Task: estimate the DFT-LDA result for trigonal Ga$_{2}$AlIn$_{3}$N$_{6}$ [#157].
Answer: mass density 6.411 g/cc, average nearest-neighbor distance 1.952 Å, lattice parameter a 5.723 Å, length of lattice vector c 5.432 Å, average distance from Al to its 4 nearest neighbors 1.926 Å and average distance from Ga to its 4 nearest neighbors 1.986 Å

Q: What does GGA-PBEsol give for trigonal Al$_{3}$NiSc$_{2}$ [#164]?
A: The mass density is 3.906 g/cc, the average nearest-neighbor distance is 2.709 Å, the lattice parameter a is 4.421 Å, the length of lattice vector c is 5.766 Å, the average distance from Sc to its 8 nearest neighbors is 2.784 Å and the average distance from Ni to its 8 nearest neighbors is 2.735 Å.

Task: estimate the r²SCAN+D3(BJ) result for monoclinic Ga$_{4}$Al$_{2}$Se$_{3}$S$_{3}$ [#8].
Answer: mass density 3.988 g/cc, average nearest-neighbor distance 2.350 Å, lattice parameter a 19.01 Å, lattice constant b 3.665 Å, length of lattice vector c 8.225 Å and angle between the a and c axes of the conventional cell 104.5 degrees

Q: What does r2SCAN meta-GGA give for ZrGe2Si3O12 [P1]?
A: The mass density is 3.383 g/cc, the average nearest-neighbor distance is 1.662 Å, the lattice parameter a is 5.140 Å, the lattice constant b is 5.623 Å, the length of lattice vector c is 8.732 Å and the average distance from Ge to its 4 nearest neighbors is 1.742 Å.

Q: What does GGA-PBEsol give for cubic Hf$_{3}$CeO$_{8}$ [#221]?
A: The mass density is 9.969 g/cc, the average nearest-neighbor distance is 2.201 Å, the lattice parameter a is 5.115 Å, the average distance from Ce to its 8 nearest neighbors is 2.282 Å and the average distance from Hf to its 8 nearest neighbors is 2.194 Å.

Q: What does GGA-PBE give for monoclinic Al$_{4}$Ga$_{2}$InPAs$_{6}$ [#8]?
A: The mass density is 4.172 g/cc, the average nearest-neighbor distance is 2.468 Å, the lattice parameter a is 13.52 Å, the lattice constant b is 4.074 Å, the length of lattice vector c is 12.24 Å and the angle between the a and c axes of the conventional cell is 95.70 degrees.

Task: estimate the r2SCAN meta-GGA result for orthorhombic SnCSi$_{22}$ [#38].
Answer: mass density 2.645 g/cc, average nearest-neighbor distance 2.260 Å, lattice parameter a 11.47 Å, lattice constant b 7.653 Å, length of lattice vector c 10.71 Å and average distance from Sn to its 4 nearest neighbors 2.536 Å

Q: What does GGA-PBEsol give for cubic TaScSr$_{2}$O$_{6}$ [#225]?
A: The mass density is 6.265 g/cc, the average nearest-neighbor distance is 2.161 Å, the lattice parameter a is 8.078 Å and the average distance from Sr to its 12 nearest neighbors is 2.856 Å.